triclinic cupric tungstate, under uniaxial strain of +1% in the [001] direction / SOGGA / D(E) averaged from about 0.4 eV below to about 0.4 eV above E_F: 0.385 states/eV per atom / strain energy per atom: 0.130 meV per atom / σ_uniaxial (tensile > 0): 0.770 GPa
NbMoTe4 (P-3m1, #164), (0001) plane strained biaxially by +2%, remaining dimensions unchanged / r2SCAN+rVV10 / D(E) averaged from about 0.4 eV below to about 0.4 eV above E_F: 0.435 states/eV per atom / avg. in-plane stress (+ = tension): 2.748 GPa
HfTiSn4Al6 (I-42m, #121), lattice fixed to that of HfTiGa4Al6 / r2SCAN+D3(BJ)-ATM / D(E) averaged from about 0.4 eV below to about 0.4 eV above E_F: 0.350 states/eV per atom
W2Cu5Pt7Pd2 (I-42m, #121) / r²SCAN / D(E) averaged from about 0.4 eV below to about 0.4 eV above E_F: 0.586 states/eV per atom
Cr3Pt12Al (P4/mmm, #123) / r²SCAN / D(E) averaged from about 0.4 eV below to about 0.4 eV above E_F: 0.973 states/eV per atom / electron spin polarization in an energy window around E_F: 43.40 % / largest local magnetic moment (spin contribution): 3.245 Bohr magnetons
Ru3GaGe2 (P6_3/mmc, #194) / LDA / D(E) averaged from about 0.4 eV below to about 0.4 eV above E_F: 1.232 states/eV per atom
SrCa3Pt2Pd (R-3m), R-3m order with 25% unlike pairs / r2SCAN+SOC / D(E) averaged from about 0.4 eV below to about 0.4 eV above E_F: 0.315 states/eV per atom
SnGeSi7C3 (Cm, #8), -4.5% biaxial strain parallel to (001) / r²SCAN / D(E) averaged from about 0.4 eV below to about 0.4 eV above E_F: 0.164 states/eV per atom / strain energy per atom: 46.84 meV per atom / avg. in-plane stress (+ = tension): -11.47 GPa